DFT results

crystal; space group; case; functional; remark; result
B2 PdCu; Pm3̄m; -; SevenNet-0 (machine-learned potential); -; "elastic tensor component C11 156.9 GPa; elastic tensor component C12 159.2 GPa; elastic tensor component C44 77.89 GPa"
ZrWSi₂; P6̄m2; -; PET-OMat-S (machine-learned potential); -; "elastic tensor component C11 183.8 GPa; elastic tensor component C12 192.4 GPa; elastic tensor component C13 99.52 GPa; elastic tensor component C33 191.3 GPa; elastic tensor component C44 107.5 GPa"
CaSi₂; I4/mmm; -; DFT (PBEsol); doubtful: the cell is unstable against strain in DFT; "elastic tensor component C11 63.91 GPa; elastic tensor component C12 30.19 GPa; elastic tensor component C13 -3.02 GPa; elastic tensor component C33 189.1 GPa; elastic tensor component C44 -34.40 GPa"
ZrCd₂Al; Fm3̄m; -; DFT (PBEsol); doubtful: the cell is unstable against strain in DFT; "elastic tensor component C11 52.10 GPa; elastic tensor component C12 105.7 GPa; elastic tensor component C44 23.67 GPa"
rock-salt ZnO; Fm-3m; -; DFT (PBEsol); doubtful; elastic tensor component C11 257.3 GPa
NaNCO; R3m; at 4 GPa; DFT (PBEsol); -; "elastic tensor component C11 54.62 GPa; elastic tensor component C12 30.22 GPa; elastic tensor component C13 42.50 GPa; elastic tensor component C33 143.2 GPa; elastic tensor component C44 -15.10 GPa"
AgNiAl₃; P3m1; -; EAM (force field); -; "elastic tensor component C11 60.21 GPa; elastic tensor component C12 89.91 GPa; elastic tensor component C13 60.46 GPa; elastic tensor component C33 137.3 GPa; elastic tensor component C44 7.80 GPa"
ordered YSc₀.₅Ga₀.₅N₂; R3̄m; at the lattice parameters of Y₂ScInN₄; DFT (PBEsol); -; "elastic tensor component C11 265.2 GPa; elastic tensor component C12 105.3 GPa; elastic tensor component C13 53.82 GPa; elastic tensor component C33 311.2 GPa; elastic tensor component C44 48.75 GPa"
VSi₃; I4/mmm; -; PET-OMat-S (machine-learned potential); doubtful: the cell is unstable against strain in DFT; "elastic tensor component C11 23.60 GPa; elastic tensor component C12 252.1 GPa; elastic tensor component C13 69.76 GPa; elastic tensor component C33 185.7 GPa; elastic tensor component C44 -21.96 GPa"
NbW3; Pm-3m; -; r2SCAN meta-GGA; doubtful: the cell is unstable against strain in DFT; "elastic tensor component C11 -122.3 GPa; elastic tensor component C12 451.8 GPa; elastic tensor component C44 -258.7 GPa"
NaCl-type SnAs; -; -; DFT (PBEsol); -; elastic tensor component C11 166.6 GPa
CaAuP; F4̄3m; -; PET-OMAD-S (machine-learned potential); doubtful: the cell is unstable against strain in DFT; "elastic tensor component C11 94.45 GPa; elastic tensor component C12 65.66 GPa; elastic tensor component C44 -24.34 GPa"
AgGaSn; R3m; -; PET-MAD-S 1.6 (machine-learned potential); -; "elastic tensor component C11 53.55 GPa; elastic tensor component C12 52.75 GPa; elastic tensor component C13 56.83 GPa; elastic tensor component C33 85.94 GPa; elastic tensor component C44 -5.88 GPa"
AlWCO; P3m1; -; PET-OMAD-S (machine-learned potential); -; "elastic tensor component C11 239.5 GPa; elastic tensor component C12 254.4 GPa; elastic tensor component C13 183.9 GPa; elastic tensor component C33 252.8 GPa; elastic tensor component C44 -28.37 GPa"
ZrSnO₄; I4₁/amd; -; DFT (PBEsol); doubtful: the cell is unstable against strain in DFT; "elastic tensor component C11 291.8 GPa; elastic tensor component C12 96.46 GPa; elastic tensor component C13 129.6 GPa; elastic tensor component C33 393.0 GPa; elastic tensor component C44 57.60 GPa"
HfTaC; P3m1; -; r2SCAN meta-GGA; doubtful: the cell is unstable against strain in DFT; "elastic tensor component C11 414.2 GPa; elastic tensor component C12 100.7 GPa; elastic tensor component C13 91.26 GPa; elastic tensor component C33 420.9 GPa; elastic tensor component C44 -24.91 GPa"
TaTiC; P3m1; -; DFT (PBEsol); doubtful: the cell is unstable against strain in DFT; "elastic tensor component C11 424.5 GPa; elastic tensor component C12 104.3 GPa; elastic tensor component C13 92.13 GPa; elastic tensor component C33 392.6 GPa; elastic tensor component C44 -64.27 GPa"
rhombohedral NaN₃; -; -; PET-OMAD-S (machine-learned potential); -; "elastic tensor component C11 30.86 GPa; elastic tensor component C12 11.50 GPa; elastic tensor component C13 20.51 GPa; elastic tensor component C33 88.31 GPa; elastic tensor component C44 -3.72 GPa"
NaMgGe; P4/nmm; -; r2SCAN meta-GGA; doubtful: the cell is unstable against strain in DFT; "elastic tensor component C11 24.14 GPa; elastic tensor component C12 35.68 GPa; elastic tensor component C13 25.50 GPa; elastic tensor component C33 50.13 GPa; elastic tensor component C44 16.18 GPa"
BeSnS₂; P3m1; -; PET-MAD-S 1.6 (machine-learned potential); -; "elastic tensor component C11 118.8 GPa; elastic tensor component C12 34.72 GPa; elastic tensor component C13 2.82 GPa; elastic tensor component C33 12.76 GPa; elastic tensor component C44 -0.09 GPa"
OsS₂; P4₂/mnm; -; DFT (PBEsol); doubtful: the cell is unstable against strain in DFT; "elastic tensor component C11 -82.41 GPa; elastic tensor component C12 457.4 GPa; elastic tensor component C13 131.2 GPa; elastic tensor component C33 390.0 GPa; elastic tensor component C44 79.07 GPa"
ordered Sb₀.₅PAs₀.₅Al; P3m1; -; PET-MAD-S 1.6 (machine-learned potential); doubtful: the cell is unstable against strain in DFT; "elastic tensor component C11 107.6 GPa; elastic tensor component C12 39.52 GPa; elastic tensor component C13 21.23 GPa; elastic tensor component C33 89.07 GPa; elastic tensor component C44 -23.59 GPa"
SnMoSe₄; I4̄; -; DFT-LDA; -; "elastic tensor component C11 28.67 GPa; elastic tensor component C12 14.54 GPa; elastic tensor component C13 17.31 GPa; elastic tensor component C33 35.70 GPa; elastic tensor component C44 -11.53 GPa"
TiWGe; R3m; -; MACE-MPA-0 (machine-learned potential); doubtful: it relaxed to a cell whose proportions differ from the given one's by over 8%; "elastic tensor component C11 -119.2 GPa; elastic tensor component C12 371.7 GPa; elastic tensor component C13 107.0 GPa; elastic tensor component C33 301.9 GPa; elastic tensor component C44 -155.7 GPa"